{"compound": "CsPtF₆(11-20)", "space_group": "R-3m", "system": "thickness t = 4.0 Å", "method": "HSE", "near-Fermi-level density of states (DOS, window half-width ≈ 0.2 eV) [states/eV per atom]": 0.623}
{"compound": "MoPt(101)", "space_group": "P4/mmm", "system": "thickness t = 11.3 Å", "method": "GGA-PBEsol", "near-Fermi-level density of states (DOS, window half-width ≈ 0.2 eV) [states/eV per atom]": 1.057}